Simulation summary

Compound & Symmetry & Case & Method & Remark & top zone-centre optical mode [cm⁻¹] \\
\hline
Ti2MoRu intermetallic & P4/mmm & - & DFT-PBEsol & without LO-TO splitting & 330 \\
B2NP & P3m1 & +3% biaxial strain in the (10-10) plane, other dimensions held & DFT-PBEsol & without LO-TO splitting & 893 \\
NaBaLaI6 & P3 & - & DFT-HSE06 & without LO-TO splitting & 103 \\
Ta2Sn2S7Se & P3m1 & +0.75% uniaxial strain along [11-20] & rVV10 & without LO-TO splitting & 353 \\
MoCu2 intermetallic & I4/mmm & - & DFT-r2SCAN & without LO-TO splitting & 233 \\
Ge3TiO8 & Pmmm & - & DFT-PBEsol & without LO-TO splitting & 819 \\
Ca3NSb & P63/mmc & - & DFT-PBEsol & without LO-TO splitting & 601 \\
MgBi4O8 (magnesium bismuth oxide) & P-1 & - & DFT-r2SCAN & without LO-TO splitting & 557 \\
AlNbO4 (aluminum niobium oxide) & P2/c & +2% biaxial strain in the (100) plane & DFT-r2SCAN & without LO-TO splitting & 837 \\
Cd3ZnS4 (cadmium zinc sulfide) & I-42m & - & Stillinger-Weber (force field) & without LO-TO splitting & 426 \\
Mg6ZrO8 (magnesium zirconium oxide) & Fm-3m & - & PET-OMAD-S+D3(BJ) (machine-learned potential) & without LO-TO splitting & 665 \\
FrRbAg2Te2 (francium rubidium silver telluride) & P-3m1 & - & DFT-r2SCAN & without LO-TO splitting & 128 \\